When SnAg₃ (P6̄m2, No. 187) is calculated with DFT-r2SCAN, the reflectance (λ = 450 nm) is 77 %, the reflectance (λ = 550 nm) is 81 %, the reflectance (λ = 633 nm) is 83 % and the reflectance (λ = 650 nm) is 84 %.

We ran DFT-r2SCAN on Ti2Pd3Au4 (C2/m) and found that its reflectance (λ = 450 nm) is 61 %, its reflectance (λ = 550 nm) is 56 %, its reflectance (λ = 633 nm) is 54 % and its reflectance (λ = 650 nm) is 54 %.

When W₆VTi (P4/mmm, No. 123) is calculated with DFT-r2SCAN, the reflectance (λ = 450 nm) is 53 %, the reflectance (λ = 550 nm) is 55 %, the reflectance (λ = 633 nm) is 58 % and the reflectance (λ = 650 nm) is 59 %.

When AuTe₂Se (C2/m, No. 12) is calculated with r2SCAN+rVV10, the reflectance (λ = 450 nm) is 81 %, the reflectance (λ = 550 nm) is 81 %, the reflectance (λ = 633 nm) is 82 % and the reflectance (λ = 650 nm) is 82 %.

When Ta₃B₂P (P6₃/mmc, No. 194) is calculated with DFT-r2SCAN, the reflectance (λ = 450 nm) is 47 %, the reflectance (λ = 550 nm) is 49 %, the reflectance (λ = 633 nm) is 50 % and the reflectance (λ = 650 nm) is 50 %.

When La2NiRuB2N2 (P-4m2) is calculated with DFT-r2SCAN, the reflectance (λ = 450 nm) is 39 %, the reflectance (λ = 550 nm) is 46 %, the reflectance (λ = 633 nm) is 45 % and the reflectance (λ = 650 nm) is 44 %.

When Sn₂AuPdSr (P4/nmm, No. 129) is calculated with DFT-r2SCAN, the reflectance (λ = 450 nm) is 53 %, the reflectance (λ = 550 nm) is 66 %, the reflectance (λ = 633 nm) is 68 % and the reflectance (λ = 650 nm) is 68 %.

We ran DFT-r2SCAN on AlIr₂ZrLa (I4̄m2, No. 119) and found that its reflectance (λ = 450 nm) is 48 %, its reflectance (λ = 550 nm) is 49 %, its reflectance (λ = 633 nm) is 45 % and its reflectance (λ = 650 nm) is 45 %.

When Ag₂Mg₄Ca (Cmmm, No. 65) is calculated with DFT-r2SCAN, the reflectance (λ = 450 nm) is 75 %, the reflectance (λ = 550 nm) is 81 %, the reflectance (λ = 633 nm) is 82 % and the reflectance (λ = 650 nm) is 83 %.

We ran DFT-r2SCAN on Al₈MoHf₃ (R3m, No. 160) and found that its reflectance (λ = 450 nm) is 54 %, its reflectance (λ = 550 nm) is 54 %, its reflectance (λ = 633 nm) is 56 % and its reflectance (λ = 650 nm) is 55 %.

We ran DFT-r2SCAN on SrCu2GaAl (P4/nmm) and found that its reflectance (λ = 450 nm) is 67 %, its reflectance (λ = 550 nm) is 72 %, its reflectance (λ = 633 nm) is 76 % and its reflectance (λ = 650 nm) is 77 %.

When Sn₂LiSeS₃ (R3̄m, No. 166) is calculated with DFT-r2SCAN, the reflectance (λ = 450 nm) is 28 %, the reflectance (λ = 550 nm) is 25 %, the reflectance (λ = 633 nm) is 21 % and the reflectance (λ = 650 nm) is 20 %.

When CaPtGa2 (Cmcm) is calculated with DFT-r2SCAN, the reflectance (λ = 450 nm) is 51 %, the reflectance (λ = 550 nm) is 51 %, the reflectance (λ = 633 nm) is 55 % and the reflectance (λ = 650 nm) is 55 %.

We ran DFT-r2SCAN on ordered NiRhGe₀.₅Si₀.₅ (Pmc2₁, No. 26) and found that its reflectance (λ = 450 nm) is 46 %, its reflectance (λ = 550 nm) is 48 %, its reflectance (λ = 633 nm) is 53 % and its reflectance (λ = 650 nm) is 53 %.

When Au₂Mg₃Ge (P4/mmm, No. 123) is calculated with DFT-r2SCAN, the reflectance (λ = 450 nm) is 82 %, the reflectance (λ = 550 nm) is 90 %, the reflectance (λ = 633 nm) is 90 % and the reflectance (λ = 650 nm) is 90 %.

We ran DFT-r2SCAN on SrCa5Au6 (Cmmm) and found that its reflectance (λ = 450 nm) is 44 %, its reflectance (λ = 550 nm) is 35 %, its reflectance (λ = 633 nm) is 60 % and its reflectance (λ = 650 nm) is 64 %.

We ran DFT-r2SCAN on MoHfC₂ (R3m, No. 160) and found that its reflectance (λ = 450 nm) is 47 %, its reflectance (λ = 550 nm) is 56 %, its reflectance (λ = 633 nm) is 54 % and its reflectance (λ = 650 nm) is 53 %.

When SnAuSc₄O (Cmcm, No. 63) is calculated with DFT-r2SCAN, the reflectance (λ = 450 nm) is 43 %, the reflectance (λ = 550 nm) is 47 %, the reflectance (λ = 633 nm) is 50 % and the reflectance (λ = 650 nm) is 49 %.

When GaZn₁₄Mg (Amm2, No. 38) is calculated with DFT-r2SCAN, the reflectance (λ = 450 nm) is 85 %, the reflectance (λ = 550 nm) is 83 %, the reflectance (λ = 633 nm) is 81 % and the reflectance (λ = 650 nm) is 81 %.

When GaAu₃Ba₂ (Fmmm, No. 69) is calculated with DFT-r2SCAN, the reflectance (λ = 450 nm) is 50 %, the reflectance (λ = 550 nm) is 56 %, the reflectance (λ = 633 nm) is 54 % and the reflectance (λ = 650 nm) is 55 %.

When AgPt₃Pd₂ (P4/mmm, No. 123) is calculated with DFT-r2SCAN, the reflectance (λ = 450 nm) is 66 %, the reflectance (λ = 550 nm) is 71 %, the reflectance (λ = 633 nm) is 74 % and the reflectance (λ = 650 nm) is 74 %.

We ran DFT-r2SCAN on Zn₁₁CuNb (C2/m, No. 12) and found that its reflectance (λ = 450 nm) is 57 %, its reflectance (λ = 550 nm) is 55 %, its reflectance (λ = 633 nm) is 50 % and its reflectance (λ = 650 nm) is 50 %.

We ran DFT-r2SCAN on RhRuNiCr (Pmmm, No. 47) and found that its reflectance (λ = 450 nm) is 69 %, its reflectance (λ = 550 nm) is 68 %, its reflectance (λ = 633 nm) is 67 % and its reflectance (λ = 650 nm) is 67 %.

When YScIrAg (F-43m) is calculated with DFT-r2SCAN, the reflectance (λ = 450 nm) is 37 %, the reflectance (λ = 550 nm) is 45 %, the reflectance (λ = 633 nm) is 47 % and the reflectance (λ = 650 nm) is 47 %.

We ran DFT-r2SCAN on GaCuTi (Imma, No. 74) and found that its reflectance (λ = 450 nm) is 45 %, its reflectance (λ = 550 nm) is 51 %, its reflectance (λ = 633 nm) is 54 % and its reflectance (λ = 650 nm) is 55 %.

When Pt₂PdLa (R3̄m, No. 166) is calculated with DFT-r2SCAN, the reflectance (λ = 450 nm) is 54 %, the reflectance (λ = 550 nm) is 58 %, the reflectance (λ = 633 nm) is 60 % and the reflectance (λ = 650 nm) is 60 %.

When Hf4AuPN2 (P-6m2) is calculated with DFT-r2SCAN, the reflectance (λ = 450 nm) is 43 %, the reflectance (λ = 550 nm) is 57 %, the reflectance (λ = 633 nm) is 59 % and the reflectance (λ = 650 nm) is 59 %.

We ran DFT-r2SCAN on Ir2Ga5 (C2/c) and found that its reflectance (λ = 450 nm) is 48 %, its reflectance (λ = 550 nm) is 49 %, its reflectance (λ = 633 nm) is 52 % and its reflectance (λ = 650 nm) is 52 %.

We ran DFT-r2SCAN on AlGa₂Zr₂ (Fdd2, No. 43) and found that its reflectance (λ = 450 nm) is 46 %, its reflectance (λ = 550 nm) is 49 %, its reflectance (λ = 633 nm) is 52 % and its reflectance (λ = 650 nm) is 52 %.

We ran DFT-r2SCAN on AuFe₄Ti (F4̄3m, No. 216) and found that its reflectance (λ = 450 nm) is 55 %, its reflectance (λ = 550 nm) is 59 %, its reflectance (λ = 633 nm) is 61 % and its reflectance (λ = 650 nm) is 62 %.

We ran DFT-r2SCAN on Rh₂ScGe (I4/mmm, No. 139) and found that its reflectance (λ = 450 nm) is 46 %, its reflectance (λ = 550 nm) is 47 %, its reflectance (λ = 633 nm) is 50 % and its reflectance (λ = 650 nm) is 51 %.

We ran DFT-r2SCAN on ordered Y₃SiSe₀.₅S₁.₅ (C2/m, No. 12) and found that its reflectance (λ = 450 nm) is 31 %, its reflectance (λ = 550 nm) is 31 %, its reflectance (λ = 633 nm) is 34 % and its reflectance (λ = 650 nm) is 35 %.